First-principles data

formula  space group  case  method  longitudinal modulus, as AMSET was given it [GPa]
ordered Sb2Te1.5S1.5  R3m, No. 160  -  strained cells' stresses (r2SCAN+D4)  53
LaBi3Te6  P2_1/m, No. 11  -  strained cells' stresses (r2SCAN+rVV10)  51
BaCuCl3  Cmcm, No. 63  temperature: 900, bands: hse06, carriers: electrons, doping: 19  strained cells' stresses (r2SCAN+rVV10)  53
AgIn2PSe2  I-4m2, No. 119  -  strained cells' stresses (r2SCAN+rVV10)  81
ZnBe2S3  Fdd2, No. 43  -  strained cells' stresses (r2SCAN+rVV10)  166
Zn2GeSiN4  P21  -  strained cells' stresses (r2SCAN)  352
Cd4GeS6  Cc, No. 9  -  strained cells' stresses (r2SCAN)  65
tetragonal AgInS2  -  -  strained cells' stresses (r2SCAN)  79
Li2PbGeS4  I-42m  temperature: 600, bands: hse06, carriers: holes, doping: 19  strained cells' stresses (r2SCAN+rVV10)  79
CdZn2Te3  Cc  -  strained cells' stresses (r2SCAN+rVV10)  76
Si2TeSe2  Cc  -  strained cells' stresses (r2SCAN+rVV10)  19
kochkarite (PbBi4Te7)  -  -  strained cells' stresses (r2SCAN+rVV10)  57
In2AlSb3  I-4m2, No. 119  -  strained cells' stresses (r2SCAN+rVV10)  83
BiInS3  Pnma, No. 62  temperature: 600, bands: hse06, carriers: holes, doping: 19  strained cells' stresses (r2SCAN+rVV10)  71
CaBiO3  R3  -  strained cells' stresses (r2SCAN)  167
Cu2ZnSiTe2Se2  Fmm2, No. 42  -  strained cells' stresses (r2SCAN+rVV10)  107